Calculated properties

r2SCAN gives an O atom (bonded to 2 In and 1 Zn; 3.21 Å from the defect) at an O vacancy (charge 0; the missing O was bonded to 1 In and 3 Zn; nearest metals Zn at 1.4 Å, Zn at 1.8 Å, Zn at 1.9 Å, In at 2.3 Å and Zn at 3.0 Å) in indium zinc oxide (amorphous, 1 In per 1 Zn) (remark: such values missed their lab check; a learned potential made the glass) an electric quadrupole coupling constant C_Q of the O-17 nucleus of 4.68 MHz and a ηQ of 0.44.
LAK on r2SCAN geometries gives an O atom (bonded to 1 In and 2 Zn; 3.47 Å from the defect) at interstitial H (charge +1; as a hydroxyl; nearest metals Zn at 2.4 Å, In at 2.5 Å, In at 2.7 Å, In at 2.7 Å and Zn at 3.6 Å) in amorphous InGaZnO4 of low density (5.24 g/cm³) (remark: such values missed their lab check; a learned potential made the glass) an electric quadrupole coupling constant C_Q of the O-17 nucleus of 4.93 MHz.
HSE06 on r2SCAN geometries gives an O atom (bonded to 2 In and 2 Zn; 3.94 Å from the defect) at interstitial H (charge -1; as H on metal; nearest metals Ga at 1.6 Å, Zn at 2.1 Å, In at 3.1 Å, Zn at 3.2 Å and In at 3.3 Å) in non-crystalline In–Ga–Zn oxide with [In]:[Ga]:[Zn] = 3:1:2 (remark: such values missed their lab check; a learned potential made the glass; usually not the lowest form at this charge; includes a lasting rearrangement of the glass) an electric quadrupole coupling constant C_Q of the O-17 nucleus of 0.79 MHz.
r2SCAN gives an O atom (bonded to 2 Ga and 1 Zn at 1.84 to 1.90 Å) in non-crystalline In–Ga–Zn oxide with [In]:[Ga]:[Zn] = 1:3:6 (no defects, quench #3) (remark: such values missed their lab check; a learned potential made the glass) an electric quadrupole coupling constant C_Q of the O-17 nucleus of 5.50 MHz and a ηQ of 0.46.
r2SCAN with semicore states predicts that an O atom (bonded to 2 In and 2 Zn at 1.95 to 2.26 Å) in amorphous In-Ga-Zn oxide (In:Ga:Zn = 2:1:2) (defect-free, quenched sample 1) (remark: such values missed their lab check; a learned potential made the glass) has an electric quadrupole coupling constant C_Q of the O-17 nucleus of -1.59 MHz.
HSE06 on r2SCAN geometries gives an O atom (bonded to 4 Zn; 2.98 Å from the defect) at interstitial H (charge -1; as a hydroxyl; nearest metals Zn at 2.3 Å, Zn at 2.4 Å, Zn at 2.8 Å, Zn at 2.8 Å and In at 2.8 Å) in non-crystalline In–Ga–Zn oxide with [In]:[Ga]:[Zn] = 5:1:6 (remark: such values missed their lab check; a learned potential made the glass; it may ionize in a larger cell; metals trap two of the electrons, and in HSE06 such forms are almost never as stable as charge +1; includes a lasting rearrangement of the glass) an electric quadrupole coupling constant C_Q of the O-17 nucleus of 1.02 MHz.
HSE06 on r2SCAN geometries gives an O atom (bonded to 2 In and 1 Ga at 1.90 to 2.15 Å) in non-crystalline In–Ga–Zn oxide with [In]:[Ga]:[Zn] = 3:1:1 (no defects, quench #2) (remark: such values missed their lab check; a learned potential made the glass) an electric quadrupole coupling constant C_Q of the O-17 nucleus of 5.88 MHz.
r2SCAN gives an O atom (bonded to 1 In and 2 Ga; to 2 In and 2 Ga without the defect; 2.77 Å from the defect) at an O vacancy (charge +2; the missing O was bonded to 2 In and 2 Ga; nearest metals Ga at 2.2 Å, In at 2.3 Å, In at 2.5 Å, Ga at 2.8 Å and Zn at 3.3 Å) in non-crystalline In–Ga–Zn oxide with [In]:[Ga]:[Zn] = 4:1:1 (remark: such values missed their lab check; a learned potential made the glass; includes a lasting rearrangement of the glass) an electric quadrupole coupling constant C_Q of the O-17 nucleus of 3.88 MHz and a ηQ of 0.81.
r2SCAN predicts that an O atom (bonded to 1 In and 3 Zn; 3.18 Å from the defect) at an O vacancy holding one H (charge +1; as H on metal; the missing O was bonded to 1 In and 3 Zn; nearest metals Zn at 1.6 Å, Zn at 2.3 Å, In at 2.3 Å, Zn at 2.9 Å and Zn at 3.6 Å) in amorphous In-Zn oxide (In:Zn = 1:2) (remark: such values missed their lab check; a learned potential made the glass; includes a lasting rearrangement of the glass) has an electric quadrupole coupling constant C_Q of the O-17 nucleus of 2.11 MHz and a ηQ of 0.63.
r2SCAN gives an O atom (bonded to 1 In, 1 Ga and 1 Zn at 1.84 to 2.04 Å) in non-crystalline In–Ga–Zn oxide with [In]:[Ga]:[Zn] = 2:3:1 (no defects, quench #1) (remark: such values missed their lab check; a learned potential made the glass) an electric quadrupole coupling constant C_Q of the O-17 nucleus of 5.23 MHz and a ηQ of 0.45.
r2SCAN predicts that an O atom (bonded to 1 In and 2 Ga; to 1 In and 3 Ga without the defect; 2.75 Å from the defect) at an O vacancy holding one H (charge -1; as H on metal; the missing O was bonded to 3 In and 1 Ga; nearest metals In at 2.0 Å, Ga at 2.1 Å, In at 2.2 Å, In at 2.4 Å and Ga at 3.2 Å) in indium gallium oxide (amorphous, 1 In per 1 Ga) (remark: such values missed their lab check; a learned potential made the glass; it may ionize in a larger cell; metals trap two of the electrons, and in HSE06 such forms are almost never as stable as charge +1) has an electric quadrupole coupling constant C_Q of the O-17 nucleus of 3.29 MHz and a ηQ of 0.65.
HSE06 on r2SCAN geometries gives an O atom (bonded to 2 In, 1 Ga and 1 Zn at 1.86 to 2.26 Å) in non-crystalline In–Ga–Zn oxide with [In]:[Ga]:[Zn] = 1:2:1 (no defects, quench #2) (remark: such values missed their lab check; a learned potential made the glass) an electric quadrupole coupling constant C_Q of the O-17 nucleus of 3.22 MHz.
LAK on r2SCAN geometries predicts that an O atom (bonded to 1 Ga and 3 Zn; 2.33 Å from the defect) at interstitial H (charge -1; as H on metal; nearest metals In at 1.8 Å, Zn at 1.9 Å, Zn at 1.9 Å, Zn at 2.3 Å and Ga at 3.2 Å) in amorphous In-Ga-Zn oxide (In:Ga:Zn = 2:1:1) (remark: such values missed their lab check; a learned potential made the glass; usually not the lowest form at this charge) has an electric quadrupole coupling constant C_Q of the O-17 nucleus of 3.40 MHz.
r2SCAN gives an O atom (bonded to 2 In and 2 Zn; 2.70 Å from the defect) at an O vacancy holding one H (charge +1; as H on metal; the missing O was bonded to 3 In and 1 Zn; nearest metals Zn at 1.9 Å, In at 2.2 Å, In at 2.3 Å, In at 2.7 Å and Zn at 3.6 Å) in non-crystalline In–Ga–Zn oxide with [In]:[Ga]:[Zn] = 1:1:2 (remark: such values missed their lab check; a learned potential made the glass; includes a lasting rearrangement of the glass) an electric quadrupole coupling constant C_Q of the O-17 nucleus of 1.87 MHz and a ηQ of 0.54.
r2SCAN predicts that an O atom (bonded to 1 In and 3 Zn; 3.11 Å from the defect) at interstitial H (charge -1; as a hydroxyl; nearest metals In at 2.4 Å, Zn at 2.5 Å, Zn at 2.6 Å, Zn at 2.8 Å and Zn at 2.9 Å) in indium zinc oxide (amorphous, 1 In per 3 Zn) (remark: such values missed their lab check; a learned potential made the glass; it may ionize in a larger cell; metals trap two of the electrons, and in HSE06 such forms are almost never as stable as charge +1; includes a lasting rearrangement of the glass) has an electric quadrupole coupling constant C_Q of the O-17 nucleus of -1.72 MHz and a ηQ of 0.57.
r2SCAN with semicore states gives an O atom (bonded to 3 In and 1 Ga at 1.85 to 2.62 Å) in amorphous In-Ga oxide (In:Ga = 3:1) (defect-free, quenched sample 3) (remark: such values missed their lab check; a learned potential made the glass) an electric quadrupole coupling constant C_Q of the O-17 nucleus of 4.86 MHz.
HSE06 on r2SCAN geometries gives an O atom (bonded to 3 In; 3.64 Å from the defect) at an O vacancy (charge 0; the missing O was bonded to 4 In; nearest metals In at 2.0 Å, In at 2.0 Å, In at 2.5 Å, In at 3.0 Å and Zn at 3.4 Å) in amorphous In-Ga-Zn oxide (In:Ga:Zn = 10:1:1) (remark: such values missed their lab check; a learned potential made the glass; it may ionize in a larger cell) an electric quadrupole coupling constant C_Q of the O-17 nucleus of 5.00 MHz.
LAK on r2SCAN geometries predicts that an O atom (bonded to 1 Ga and 2 Zn; 2.97 Å from the defect) at an O vacancy holding two H (charge 0; as two H on metals; the missing O was bonded to 1 Ga and 3 Zn; nearest metals Zn at 1.6 Å, Ga at 1.9 Å, Zn at 1.9 Å, Zn at 3.0 Å and Zn at 3.2 Å) in gallium zinc oxide (amorphous, 1 Ga per 2 Zn) (remark: such values missed their lab check; a learned potential made the glass; the sign means little, as η is near 1) has an electric quadrupole coupling constant C_Q of the O-17 nucleus of 4.38 MHz.
r2SCAN with semicore states predicts that an O atom (bonded to 3 In and 1 Zn at 1.95 to 2.28 Å) in non-crystalline In–Ga–Zn oxide with [In]:[Ga]:[Zn] = 4:2:3 (no defects, quench #3) (remark: such values missed their lab check; a learned potential made the glass) has an electric quadrupole coupling constant C_Q of the O-17 nucleus of -2.15 MHz.
LAK on r2SCAN geometries gives an O atom (bonded to 1 Ga and 2 Zn; 3.11 Å from the defect) at an O vacancy holding one H (charge -1; as H on metal; the missing O was bonded to 2 Ga and 2 Zn; nearest metals Ga at 1.3 Å, Zn at 1.8 Å, Zn at 2.1 Å, Zn at 3.2 Å and Zn at 3.4 Å) in gallium zinc oxide (amorphous, 1 Ga per 1 Zn) (remark: such values missed their lab check; a learned potential made the glass; metals trap two of the electrons, and in HSE06 such forms are almost never as stable as charge +1) an electric quadrupole coupling constant C_Q of the O-17 nucleus of 4.41 MHz.
LAK on r2SCAN geometries predicts that an O atom (bonded to 3 Ga; 3.11 Å from the defect) at an O vacancy (charge 0; the missing O was bonded to 3 Ga; nearest metals Ga at 1.3 Å, Ga at 1.7 Å, Ga at 3.0 Å, Ga at 3.2 Å and Ga at 3.3 Å) in amorphous Ga2O3 (remark: such values missed their lab check; a learned potential made the glass; includes a lasting rearrangement of the glass) has an electric quadrupole coupling constant C_Q of the O-17 nucleus of 5.41 MHz.